Calculated properties

MACE-MPA-0 (machine-learned potential) run on cubic HfO6SiSr2 (space group Fm-3m, #225) finished: enthalpy of formation = -3.27 eV atom⁻¹
DFT-PBEsol run on monoclinic Ni3PdSi2Sn2 (space group Pm, #6) finished: enthalpy of formation = -0.44 eV atom⁻¹
DFT-PBEsol run on rhombohedral GaN5Sc2Y2 (space group R3m, #160) finished: enthalpy of formation = -1.55 eV atom⁻¹
r2SCAN+D3(BJ) run on tetragonal ordered CsSn0.5Ge0.5Cl3 (space group P4/mmm, #123) (remark: doubtful: it includes the strain energy of another functional's geometry) finished: enthalpy of formation = -1.61 eV atom⁻¹
DFT (LDA) run on trigonal Co2Ge2MnRu (space group P-3m1, #164) (remark: doubtful: it includes the strain energy of another functional's geometry) finished: enthalpy of formation = -0.15 eV atom⁻¹
DFT (r2SCAN) run on rhombohedral Ga2GeIn2Te5 (space group R3m, #160) (remark: doubtful: it includes the strain energy of another functional's geometry) finished: enthalpy of formation = -0.23 eV atom⁻¹
DFT-PBEsol run on IrRu7Ge2Si6 (space group Pm) (remark: doubtful: it includes the strain energy of another functional's geometry) finished: enthalpy of formation = -0.52 eV atom⁻¹
DFT-PBE run on Pb2ZrTiO6 (space group I4mm) finished: enthalpy of formation = -2.41 eV atom⁻¹
PET-MAD-S 1.6 (machine-learned potential) run on tetragonal GaGeScTe4 (space group I-4m2, #119) finished: enthalpy of formation = -0.51 eV atom⁻¹
DFT-PBE run on tetragonal ordered W0.5Mo0.5O3 (space group P4/nmm, #129) finished: enthalpy of formation = -2.13 eV atom⁻¹
DFT (r2SCAN) run on trigonal CGe5Si4Zr2 (space group P3m1, #156) finished: enthalpy of formation = 0.31 eV atom⁻¹
DFT-PBE run on hexagonal AgLi2NbO4 (space group P-6m2, #187) (remark: doubtful: it includes the strain energy of another functional's geometry) finished: enthalpy of formation = -1.62 eV atom⁻¹